First-principles data

substitutional H_O defect at the (010) 180° domain wall of Pca2_1 Hf0.5Zr0.5O2, with the tetragonal pattern reversed and the polar layers in register, which is locally Pbca, cations ordered in planes that alternate along c, charge +1, defect at (0.25, 0.75, 0.25) of the non-polar parent's cell, 3-fold O site, one defect per 53 Å² of wall, wall moving with oxygen crossing the cation plane by HSE06 on r2SCAN+rVV10 geometries (remark: not checked against measurements; uncorrected for its images' field, which can attract the wall) => energy barrier for the domain wall to step through the defect in the easier direction 0.816 eV, ΔE‡ of the domain-wall step through the defect, harder direction 0.914 eV, ΔE_barrier for the DW to pass the defect, overall, easier direction 0.999 eV, overall energy barrier for the domain wall to pass the defect, harder direction 1.001 eV
amorphous InGaZnO_x (In/Ga/Zn molar ratio 1/2/1), Ga atom (neighbours O at 1.83, 1.93 and 1.94 Å; nearest metal Ga at 2.95 Å; 1.74 Å from the defect) with the most spin in its sphere at an O vacancy (charge +1; the missing O was bonded to 3 Ga; nearest metals Ga at 1.7 Å, Ga at 1.9 Å, Ga at 2.6 Å, Ga at 3.4 Å and Zn at 3.4 Å) by HSE06 on r2SCAN geometries (remark: a learned potential made the glass; this form is never the stable one in HSE06) => s-orbital spin population in the atom's PAW sphere 0.064 electrons, p-electron spin moment of the atom within its PAW sphere 0.080 electrons, d spin density integrated over the atom's PAW sphere 0.013 electrons
the gas-phase ion-pair formation e⁻ + SiPhCl3 → SiPhCl2⁺ + Cl⁻ + e⁻ by ωB97M-V//ωB97X-D3(BJ) (remark: not checked against measurements) => thermochemical threshold E_th(0 K) 7.92 eV
surface reaction SiH3OCH(CH2N(CH3)2)(CH3)(ads) → dmap(ads) + SiH3(ads) on NiSi2(111) (Si termination), dmap: 1-dimethylamino-2-propoxide by RPBE//rev-vdW-DF2 (remark: it probably has a faster way to split) => apparent activation energy relative to the gas-phase reactant 1.23 eV
the gas-phase protolysis SnCl4 + N2H4 → Sn(NH2NH)Cl3 + HCl by transition-state theory with Eckart tunneling on PBE0-D3(BJ)//ωB97X-D3(BJ) (remark: the same calculation in ωB97M-V missed its lab check on rates) => log10 rate constant (cm3 molecule-1 s-1, 100 °C, high-P limit) -19.9, log10 rate constant (cm3 molecule-1 s-1, 200 °C, high-P limit) -18.6, log10 rate constant (cm3 molecule-1 s-1, 300 °C, high-P limit) -17.7, log10 rate constant (cm3 molecule-1 s-1, 400 °C, high-P limit) -17.1
gas-phase abstraction Pt(CH3)2(cod) + CH3 → Pt(CH2)(CH3)(cod) + CH4, cod: 1,5-cyclooctadiene by ωB97X-D3(BJ) => reaction entropy change ΔS at 298 K and a pressure of 1 bar -1.6 J/(mol K), zero-point energy correction to the reaction enthalpy 5.3 kJ mol⁻¹
amorphous InGaZnO4 of low density (5.24 g/cm³), Zn atom (bonded to 4 O; 2.54 Å from the defect) at interstitial H (charge -1; as a hydroxyl; nearest metals Zn at 2.4 Å, Zn at 2.5 Å, Zn at 2.6 Å, In at 3.1 Å and Ga at 3.3 Å) by r2SCAN (remark: not checked against measurements; a learned potential made the glass; metals trap two of the electrons, and in HSE06 such forms are almost never as stable as charge +1; includes a lasting rearrangement of the glass; without the cell's charged background, about 0.2 eV higher per unit of positive charge; with the core hole its sign may differ) => initial-state contribution to the Zn 1s binding energy shift from the average over Zn atoms in the defect-free film -0.53 eV, initial-state ΔBE(Zn 1s) vs. the same atom without the defect -0.03 eV
hcp Ru(0001) roughened by 0.5 monolayer of its own atoms on random lattice sites and then under a thin melt-quenched RuO2 layer, layer of 41 atoms per nm², mean of 2 samples, 101 Å² surface cell by r2SCAN (remark: a learned potential made the layer) => d(Ru–O), mean over bonds between added atoms and substrate 2.01 angstrom, average length of the Ru–Ru bonds joining the added atoms to the substrate 2.83 angstrom
CHCHCHCCH* → CHCHCCH* + CH* reaction on silicon-terminated IrSi(011) (axes b < a < c) by rev-vdW-DF2 => C–C separation in the transition state of the bond undergoing scission 2.43 angstrom, ν_imag of the transition state (magnitude, slab frozen) 303 cm^-1, Q_ads^TS (Bader, net) -2.28 e, change in forward activation energy on including zero-point energy -0.11 eV
low-cristobalite SiO2 (101) facet terminated by single silanols at 4.9/nm², O atom (in C9H23Al2O2; bonded to C and 2 Al; one of 2 alike) of the adsorbed product of the step O-SiMe3* + [AlMe2(OiPr)]2 → O-Al2Me3(OiPr)2* + SiMe4 (earlier: SiMe3(NMe2) binds at O-H and loses NMe2 as HNMe2), coverage 0.61 per nm² by HSE06 ΔSCF on r2SCAN+rVV10 geometries (remark: not checked against measurements; the product may have lower forms) => core-level O 1s binding-energy shift (relative to O bonded to C and 2 Al in gaseous [AlMe2(OiPr)]2) 0.16 eV
amorphous Al2O3 with 7.2 OH/nm², 1-hexene adsorbed, 1.11 nm² cell, gas at 10 Pa by transition-state theory on optB88-vdW//r2SCAN+rVV10 (remark: not checked against measurements; one patch of a glass that a learned potential made; the slab has a lower form) => log₁₀ of the equilibrium fractional surface coverage of the undissociated molecule at 250 °C, reactions excluded -4.8
oxygen vacancy (V_O) in the vicinity of the SiO2/Si(110) interface, 0.2 Å into the amorphous SiO2 from interface 1, at a site bonded to 2 Si by HSE06 (remark: one site in one model) => net magnetic moment (spin only) in charge state +2 0.00 μB, nearest Si–Si spacing across the vacancy for q = +2 4.74 angstrom
polar Pca2₁ Hf0.5Zr0.5O2 containing Bi on 12.5% of cation sites together with compensating O-site vacancies on 3.12% of O sites, stress-free, one quasi-random Hf14Zr14Bi4O62 cell, single domain, axis 1 the long one and 3 along the polarization as counted from fluorite by PBEsol (remark: not checked against measurements) => piezoelectric modulus d33 -3.6 pm/V, piezoelectric modulus d31 -4.5 pm/V, piezoelectric modulus d32 -4.7 pm/V, piezoelectric modulus d15 -12.6 pm/V, piezoelectric modulus d24 9.3 pm/V, effective piezoelectric coefficient d33,f of a clamped film along c -6.37 pm/V
gas-phase dissociation SiHMeCl2 → SiMeCl2 + H by r2SCAN-D4//ωB97X-D3(BJ) (remark: not checked against measurements) => bond dissociation energy at 0 K 3.71 eV
Si–O bond cleavage in Si(OH)3-OSiH3 (a cluster model of SiO2) by HF in aqueous solution, 6 further explicit waters, etchant at 1 mol/L, associative path by PBE0-D3(BJ)/SMD//B3LYP-D4 (remark: this method missed its lab check; in ωB97M-V/SMD it lies below a neighboring minimum, so is no barrier from that side) => free energy of the third transition state (Si-O bond breaking) with respect to the isolated reactants at 25 °C 46.9 kJ mol⁻¹
bare Cu(111) surface, reaction [C4H9S]* + SiH3(NiPr2) → NiPr2* + [C4H9S]SiH3 (SiH3(NiPr2) = (diisopropylamino)silane) at a full inhibitor layer of butanethiol (bound by BuSH → C4H9S* + ½ H2; 6.1 per nm²), 1.48 nm² cell, gas at 10 Pa by transition-state theory on r2SCAN+rVV10 (remark: not checked against measurements; a surface atom is drawn up, over an unknown barrier; an inhibitor lifts off the surface, over an unknown barrier; from a constrained structure, not a true saddle; the final products' energy is unknown; with estimated vibrations) => log10 of the net rate per site in s⁻¹ at 150 °C, for this reaction in the absence of competing ones -44.2, log10 of the net rate per site in s⁻¹ at 250 °C, for this reaction in the absence of competing ones -36.0, log10 of the net rate per site in s⁻¹ at 350 °C, for this reaction in the absence of competing ones -30.4